First-principles data

1. zinc-blende InP (F-43m), (110) surface, 8.4 Å film: HSE06@PBE calculated smallest direct gap 1.792 eV [experiment: bulk InP (F-43m): band gap 1.34 eV (298 K)]